Task: estimate the r2SCAN meta-GGA result for a Ga atom (bonded to 4 O at 1.84 to 1.95 Å) in a-In–Ga–Zn–O with cation ratio In:Ga:Zn = 2:2:1 (pristine structure from quench run 7) (remark: such values missed their lab check; a learned potential made the glass).
Answer: quadrupole coupling C_Q of ⁷¹Ga 18.0 MHz and field-gradient asymmetry η 0.84

Task: estimate the HSE06 (partly with r²SCAN force constants) + T-matrix and Boltzmann transport result for a substitutional Sn dopant in diamond cubic Si (Fd-3m) (charge state 0, 1×10²⁰ defects per cm³) (remark: the same calculation in r2SCAN missed its lab check).
Answer: mean phonon-defect scattering rate from the force-constant change alone (1 THz) 0.0060 ns⁻¹, mean phonon-defect scattering rate from the force-constant change alone (1.5 THz) 0.032 ns⁻¹, mean phonon-defect scattering rate from the force-constant change alone (2 THz) 0.12 ns⁻¹, mean phonon-defect scattering rate from the force-constant change alone (3 THz) 1.6 ns⁻¹, mean phonon-defect scattering rate from the force-constant change alone (4 THz) 24 ns⁻¹ and mean phonon-defect scattering rate from the force-constant change alone (6 THz) 20 ns⁻¹

Q: What does transition-state theory on optB88-vdW//r²SCAN+rVV10 give for the reaction Hf(NEtMe)4 → Hf(NEtMe)3* + NEtMe* (Hf(NEtMe)4 = tetrakis(ethylmethylamido)hafnium) at a full inhibitor layer of ethanol (bound by EtOH → C2H5O* + ½ H2; 6.7 per nm²), less one molecule per cell, on bare W(110) (1.48 nm² cell, gas at 10 Pa) (remark: not checked against measurements; a higher saddle may lie on the way; a product has no bond to the surface, and might desorb; from a constrained structure, not a true saddle; the product can fall back, so it assumes a further step that takes 1 s; the reference layer relaxed to a lower form; with estimated vibrations)?
A: The log10 of the net rate per site in s⁻¹, ignoring competing reactions (150 °C) is -39.6, the log10 of the net rate per site in s⁻¹, ignoring competing reactions (250 °C) is -33.5 and the log10 of the net rate per site in s⁻¹, ignoring competing reactions (350 °C) is -30.8.

Task: estimate the r2SCAN meta-GGA result for hcp Ru(10-10) with a thin SiO₂ capping layer generated by melt-quench (overlayer of 39 atoms/nm², averaged over 2 samples, substrate cut with a first interlayer spacing of 0.78 Å, surface cell area 92 Å²) (remark: a learned potential made the layer).
Answer: mean Ru-O bond length between added atoms and the substrate 2.23 Å and mean Ru-Si bond length between added atoms and the substrate 2.65 Å

Task: estimate the scalar-relativistic ωB97M-V result for a neutral K atom interacting with a neutral Lu atom in vacuum (lowest-lying state found, central collision (b = 0), energy in the centre-of-mass frame) (remark: not checked against measurements).
Answer: distance of closest approach (at 1 eV) 2.578 Å, distance of closest approach (at 3 eV) 2.158 Å, distance of closest approach (at 10 eV) 1.756 Å, distance of closest approach (at 30 eV) 1.418 Å, distance of closest approach (at 100 eV) 1.087 Å and distance of closest approach (at 300 eV) 0.833 Å

Task: estimate the GGA-PBEsol result for the band of the symmetric C-H stretch of CH3 bonded to O (one mode per cell) at the reacting site after the step O-H* + Hf(MeCp)2Me(OMe) → O-Hf(MeCp)2(OMe)* + CH4 on hydroxylated α-Al2O3(0001), with 15.3 bridging OH per nm² (1.4 nm² cell) (remark: the product may have lower forms).
Answer: mean length of the stretching bonds 1.113 Å

Q: What does RPA+rSE@PBEsol//r²SCAN+rVV10 give for BCl₃ on fluorinated m-HfO₂(-111), surface F density 18.3 × 10¹⁴ cm⁻² (molecular adsorption, coverage 0.76 nm⁻²) (remark: not checked against measurements; the surface is metastable, as it has a lower form)?
A: The adsorption energy (negative if bound) is -0.41 eV.

Task: estimate the HSE06 hybrid DFT result for a Sc substitutional on In in cubic In₂O₃ (charge +1, spin 1/2, on the In site with 6 O at a mean 2.19 Å, about C1 symmetry, nucleus: In with 6 O at 2.13 to 2.30 Å, 4.87 Å from the atom with the most spin) (remark: the isotropic part lacks core polarization).
Answer: isotropic ¹¹⁵In hyperfine coupling a -52.8 MHz and axial ¹¹⁵In hyperfine coupling b (A∥ = a + 2b) 1.10 MHz